Computed values

crystal & space group & theory & computed energy band gap [eV] \\
\hline
FeNi5 & Pmmm & DFT (LDA) & 0.00 \\
Pb3ZnSTe3 & R3m & DFT-PBEsol & 0.61 \\
CsNa2As & R3m & mBEEF & 0.45 \\
Y2ZnPtO6 & C2/m & DFT-r2SCAN & 2.20 \\